According to SevenNet-l3i5 (machine-learned potential), CoFe3Ni5Pt3 (Pmm2) ((001) in-plane biaxial strain of -0.75%) has a volume of 12.4 Å³/atom.
According to SevenNet-0+D3(BJ) (machine-learned potential), Cu2InAlO4 (P-3m1) (-0.8% biaxial strain in the (0001) plane) has an energy relative to the unstrained cell of 0.973 meV/atom and a mean in-plane stress, positive in tension of -1.687 GPa.
According to SevenNet-0 (machine-learned potential), BNi6Si2 (P-62m) ((0001) biaxial strain, ε_∥ = +1%, ε_⊥ = 0) has an energy relative to the unstrained cell of 2.704 meV/atom and a mean in-plane stress, positive in tension of 4.128 GPa.
According to LDA, MoSe3TeW (P3m1) (-2.25% [1-100] uniaxial strain) (remark: without LO-TO splitting) has a highest zone-center phonon frequency of 347 cm-1.
According to GGA-PBEsol, an atomically thin sheet of PtSe4Sn (+2.4% in-plane biaxial strain) has a mean distance to the nearest neighbour of 2.555 Å, a height between the outermost atoms of 2.920 Å, a shortest distance from Pt to its first shell of neighbours of 2.518 Å and a longest distance from Pt to its first shell of neighbours of 2.528 Å.
At the GGA-PBE level, Zr2SnPtS8 (C2/m) (C2/m order with 33% unlike pairs) shows a formation energy of -0.92 eV/atom.
According to GGA-PBEsol, CO4Sn (Cc) ((001) in-plane biaxial strain of -2%) has a lattice constant a of 7.803 Å, a lattice constant b of 4.806 Å, a lattice constant c of 7.810 Å, a density of 4.649 g/cm³, a mean distance to the nearest neighbour of 1.484 Å and a shortest distance from C to its first shell of neighbours of 1.373 Å.
According to r²SCAN, Au3Pd (Pm-3m) (constrained to the Au3Cu lattice) (remark: doubtful) has a density of states within about 0.2 eV of the Fermi level of 0.273 states/eV per atom and a mean Fermi velocity of 9.390 10⁵ m/s.
At the GGA-PBEsol level, AlO3Y (R-3c) (under 4 GPa pressure) shows an enthalpy relative to the R32 structure of -252.3 meV/atom.
At the GGA-PBEsol level, HfNF (F-43m) shows a bulk modulus of 225 GPa.
According to GGA-PBEsol, PdCu2O4 (I41/a) has a density of 6.884 g/cm³, a mean distance to the nearest neighbour of 1.876 Å, a lattice constant a of 5.333 Å, a lattice constant c of 10.10 Å and a mean distance from the Pd site to its 4 nearest neighbours of 1.996 Å.
At the GGA-PBEsol level, AuBiTe2 (P3m1) shows a volume of 35.5 Å³/atom.
According to revPBE, ordered WGe0.75Si1.25 (Cm) (remark: doubtful: it includes the strain energy of another functional's geometry) has a formation energy of -0.13 eV/atom.
At the PBEsol+SOC level, Ge (I4/mmm) (I4/mmm symmetry prior to optimization) shows a density of states within about 0.4 eV of the Fermi level of 0.453 states/eV per atom.
At the RPBE level, NbW6 (Fmmm) (remark: doubtful: the k-mesh, or the interpolation on it, may be too coarse) shows a density of states within about 0.2 eV of the Fermi level of 0.393 states/eV per atom.
At the GGA-PBEsol level, N7Ti4Zr3 (Immm) ((100) in-plane biaxial strain of -3%) shows a theoretical band gap of 0.00 eV.
At the MACE-MPA-0 (machine-learned potential) level, Cu3P4Sb2 (P-43m) shows a bulk modulus of 64 GPa.
According to GGA-PBEsol, Hf2Zr4C3N3 (C2/m) (+2.4% biaxial strain in the (100) plane) has a density of states within about 0.4 eV of the Fermi level of 0.258 states/eV per atom.
At the PBE+D3(BJ) level, CGe2O2 (I-4m2) shows a theoretical band gap of 1.43 eV.
According to GGA-PBE, Al2AsGaP2 (P3m1) (-1% [11-20] uniaxial strain) has a theoretical band gap of 1.14 eV.
At the GGA-PBE level, AlB4Nb (Pmmm) shows a lowest optical phonon at the zone centre (negative if imaginary) of 174.6 cm⁻¹.
At the GGA-PBEsol level, CNNbZr (P4/mmm) (-0.5% [001] uniaxial strain) shows a mean transverse strain of 0.072 %.
According to GGA-PBEsol, an atomically thin sheet of C2NbSb (+1.2% in-plane uniaxial strain perpendicular to the shortest lattice vector) has a mean distance to the nearest neighbour of 2.089 Å, a height between the outermost atoms of 3.636 Å, a shortest distance from Nb to its first shell of neighbours of 2.020 Å, a longest distance from Nb to its first shell of neighbours of 2.102 Å and a transverse strain in the plane of -0.447 %.
At the r²SCAN level, Ti2NbN3 (C2/m) (remark: doubtful: it includes the strain energy of another functional's geometry) shows a formation energy of -1.66 eV/atom.